First-principles data

Compound, Symmetry, System, Method, Remark, Result
Cu (copper), "Fm3̄m, #225", "O atom adsorption on the (111) surface, (332) vicinal, no reconstruction, step B (close-packed, triangular microfacet), 11.7 Å terraces, 1 O/7.6 Å of step", DFT (PBEsol), not checked against measurements, "step-edge binding energy E_b (most favourable terrace site to most favourable step site, positive for attraction to the step) 0.29 eV; change in step energy per unit length on moving O from the terrace to the step -38 meV/Å; log₁₀(θ_step/θ_terrace) for the most favorable step and terrace sites in the dilute Boltzmann limit at 25 °C 4.9; log₁₀(θ_step/θ_terrace) for the most favorable step and terrace sites in the dilute Boltzmann limit at 200 °C 3.1; log₁₀(θ_step/θ_terrace) for the most favorable step and terrace sites in the dilute Boltzmann limit at 400 °C 2.2"
Pd (palladium), "Fm3̄m, #225", "indium impurity atom on the (111) facet, unreconstructed vicinal (557), step type: A (close-packed, square microfacet), terrace width: 13.4 Å, coverage: 1 In/8.2 Å of step", RPBE on rescaled PBEsol geometries, not checked against measurements; the binding is too near zero to tell its sign, "step-edge binding energy E_b (most favourable terrace site to most favourable step site, positive for attraction to the step) -0.04 eV; change in step energy per unit length on moving In from the terrace to the step 5 meV/Å; log₁₀(θ_step/θ_terrace) for the most favorable step and terrace sites in the dilute Boltzmann limit at 25 °C -0.7; log₁₀(θ_step/θ_terrace) for the most favorable step and terrace sites in the dilute Boltzmann limit at 200 °C -0.4; log₁₀(θ_step/θ_terrace) for the most favorable step and terrace sites in the dilute Boltzmann limit at 400 °C -0.3"
Pt, Fm-3m, "adsorbed atomic O on the (111) surface, unreconstructed, with the B step (close-packed, with a triangular microfacet), on the vicinal (332) surface with terraces 12.8 Å wide, one O per 8.3 Å of step", DFT (PBEsol), not checked against measurements, "step-edge binding energy E_b (most favourable terrace site to most favourable step site, positive for attraction to the step) 0.27 eV; change in step energy per unit length on moving O from the terrace to the step -32 meV/Å; log₁₀(θ_step/θ_terrace) for the most favorable step and terrace sites in the dilute Boltzmann limit at 25 °C 4.5; log₁₀(θ_step/θ_terrace) for the most favorable step and terrace sites in the dilute Boltzmann limit at 200 °C 2.9; log₁₀(θ_step/θ_terrace) for the most favorable step and terrace sites in the dilute Boltzmann limit at 400 °C 2.0"
Ru, P63/mmc, "solute Au on the (0001) surface, unreconstructed, with the A step (close-packed, with a square microfacet), on the vicinal (01-19) surface with terraces 10.5 Å wide on average, between A and B steps in turn, one Au per 8.1 Å of step", DFT (PBEsol), not checked against measurements, "step-edge binding energy E_b (most favourable terrace site to most favourable step site, positive for attraction to the step) 0.32 eV; change in step energy per unit length on moving Au from the terrace to the step -39 meV/Å; log₁₀(θ_step/θ_terrace) for the most favorable step and terrace sites in the dilute Boltzmann limit at 25 °C 5.3; log₁₀(θ_step/θ_terrace) for the most favorable step and terrace sites in the dilute Boltzmann limit at 200 °C 3.4; log₁₀(θ_step/θ_terrace) for the most favorable step and terrace sites in the dilute Boltzmann limit at 400 °C 2.4"
Mo, Im-3m, "solute Al on the (110) surface, unreconstructed, with the step along [1-11], on the vicinal (5 4 -1) surface with terraces 11.5 Å wide, one Al per 8.1 Å of step", RPBE on rescaled PBEsol geometries, not checked against measurements; the binding is too near zero to tell its sign, "step-edge binding energy E_b (most favourable terrace site to most favourable step site, positive for attraction to the step) 0.05 eV; change in step energy per unit length on moving Al from the terrace to the step -6 meV/Å; log₁₀(θ_step/θ_terrace) for the most favorable step and terrace sites in the dilute Boltzmann limit at 25 °C 0.8; log₁₀(θ_step/θ_terrace) for the most favorable step and terrace sites in the dilute Boltzmann limit at 200 °C 0.5; log₁₀(θ_step/θ_terrace) for the most favorable step and terrace sites in the dilute Boltzmann limit at 400 °C 0.4"